Simulation summary

HSE06 gives ScVSb (I4/mmm) a bulk modulus K of 114 GPa.
HSE06 predicts that ordered Cs0.5K0.25Rb0.25Mg0.5Cd0.5Sb (Fmm2) ([100] axis strained uniaxially by +2.4%) has a longest Rb–neighbour distance in the first coordination sphere of 4.411 angstrom and an average strain perpendicular to the loading direction of -0.617 %.
PBEsol predicts that YCoGa5 (P4/mmm) has a formation energy of -0.52 eV atom⁻¹.
HSE06 predicts that MgLa2MnO6 (R-3) has a net magnetization of 0.30 μ_B/atom.
PET-OMAD-S (machine-learned potential) predicts that Ru3Pt2Ag (Cm) ((001) in-plane biaxial strain of +0.5%) has a total energy per atom referenced to zero strain of 1.043 meV per atom and an average in-plane stress (σ_xx + σ_yy)/2 (tensile > 0) of 2.270 GPa.
SOGGA predicts that Nb4Zn3 (P6/mmm) has a calculated band gap of 0.00 eV.
SevenNet-0 (machine-learned potential) gives ScHfNi4Si2 (Amm2) a G_Hill of 38.67 GPa, a Hill Young's modulus E_H of 106.9 GPa, a ν_VRH of 0.382, a polycrystalline longitudinal elastic wave velocity v_l of 5.119 km s⁻¹, a v_t (polycrystal) of 2.236 km s⁻¹ and a Debye temperature from elastic constants of 313.4 K.
r2SCAN predicts that Mn5PdCo6 (Cmmm) has a crystal density of 8.343 g/cm3, an average nearest-neighbor distance of 2.493 angstrom, an a-axis length of 4.099 angstrom, a unit cell dimension b of 12.31 angstrom, a lattice constant c of 5.795 angstrom and an average Pd-site bond length (8 nearest neighbors) of 2.516 angstrom.